cubic Ir4MgTh (F-43m); r2SCAN; calculated E_g^SOC: 0.00 eV
orthorhombic Ru6Zr5Sb (Immm); r2SCAN; n(Zr 4d) per atom summed over filled states: 2.9; Zr 4d-band center vs. E_F (occupied states): -3.31 eV; n(Ru 4d) per atom summed over filled states: 7.4; Ru 4d-band center vs. E_F (occupied states): -3.08 eV; n(Sb 5s) per atom summed over filled states: 1.4; Sb 5s-band center vs. E_F (occupied states): -11.49 eV
Bi2Cr3O8 (P63mc); r²SCAN+U; worst-axis ρ_0λ: 663 ×10⁻¹⁶ Ω m²; current spin polarization: 100 %
CsGaCl3 (P-1); r²SCAN+rVV10; electron effective mass: 1.30 m_e
orthorhombic NiNdC2 (Amm2); r2SCAN; Re ε_r at 633 nm wavelength: 4.5; Im(ε) at 633 nm: 13
orthorhombic Co2LaSi4 (Pnma); r2SCAN; electric field gradient V_zz at La: 5.30 ×10²¹ V/m²; η of the EFG at La: 0.15; magnitude of C_Q(La): 26.4 MHz; maximum lanthanum nuclear quadrupole resonance (NQR) frequency: 5.64 MHz
TaIr2 (C2/m); r2SCAN; mean Ta Bader volume: 11.8 Å³; mean Ir Bader volume: 17.1 Å³
monoclinic Co4Sr6O13 (C2/m); r²SCAN+U shifted to the HSE06 gap; RI (long-wavelength limit): 2.42; ion-clamped dielectric constant: 5.83; optical constant n at 589 nm: 2.99; Δn(λ → ∞): 0.231; Δn at 589 nm: 0.770; absorption threshold for vertical transitions at α = 1 μm⁻¹: 2.13 eV
tetragonal Mg2CaSrF8 (I-4); r²SCAN shifted to the HSE06 gap; absorption threshold for vertical transitions at α = 1 μm⁻¹: 9.19 eV; calculated absorption onset energy minus bandgap: 0.04 eV; absorption threshold for vertical transitions at α = 10 μm⁻¹: 9.74 eV; α at 589 nm (direct transitions only): 0.00 per μm; ideal PCE at 0.5 μm absorber thickness (direct transitions only): 0.0 %
tetragonal In6Y11Ge4 (I4/mmm); r2SCAN; n(Ge 4s) per atom summed over filled states: 1.4; Ge 4s-band center vs. E_F (occupied states): -8.16 eV; n(Ge 4p) per atom summed over filled states: 3.2; Ge 4p-band center vs. E_F (occupied states): -1.91 eV
Sr3Mg6Zn5 (Pmmn); r2SCAN; intraband plasma frequency: 3.27 eV; r.m.s. Fermi speed: 4.46 ×10⁵ m/s; λ × ρ_0: 22.5 ×10⁻¹⁶ Ω m²; lowest plasma frequency ω_p: 2.43 eV; maximum Drude plasma frequency: 4.17 eV; product of resistivity and electron mean free path along the most favourable axis: 14.4 ×10⁻¹⁶ Ω m²
Mo7Mn (R-3m); r2SCAN; net magnetic moment μ: 0.00 Bohr magnetons per atom